DFT results

Q: What does MS-PBEl give for the (101) surface of Ti4TaAl5 intermetallic (space group P4/mmm) (8.3 Å slab)?
A: The density of states within about 0.2 eV of the Fermi energy is 0.923 states/eV per atom.

Q: What does GAM give for the Se1 Te2 Y3 (100) surface (space group I4/mmm) (8.4 Å slab)?
A: The density of states within about 0.2 eV of the Fermi energy is 0.751 states/eV per atom.

Task: estimate the r2SCAN+SOC result for the ytterbium copper arsenide YbCuAs2 (space group P4/nmm).
Answer: density of states within about 0.2 eV of the Fermi energy 1.867 states/eV per atom

Task: estimate the DFT-PBEsol result for a (100) film of TaGeSb (about 7 Å thick (on the ordered crystal's own axes), with Nb for the outermost Ta).
Answer: density of states within about 0.2 eV of the Fermi energy 0.807 states/eV per atom

Q: What does HISS give for the (110) surface of Mo2RhNi (space group Pmmm) (6.6 Å film)?
A: The density of states within about 0.2 eV of the Fermi energy is 0.629 states/eV per atom.

Task: estimate the DFT-PBEsol result for the (110) surface of YAuAgAl intermetallic (space group F-43m) (4.8 Å slab) (remark: doubtful).
Answer: density of states within about 0.2 eV of the Fermi energy 0.419 states/eV per atom

Task: estimate the BEEF-vdW result for a (001) thin film of ordered Mg2In2.5Ga0.5 (around 14 Å in thickness, indices relative to the ordered structure's axes, outermost In exchanged for Pb).
Answer: density of states within about 0.2 eV of the Fermi energy 0.453 states/eV per atom

Q: What does r2SCAN+rVV10 give for the (10-10) surface of calcium copper silicide CaCu2Si (space group P63/mmc) (3.5 Å slab) (remark: doubtful)?
A: The density of states within about 0.2 eV of the Fermi energy is 0.330 states/eV per atom.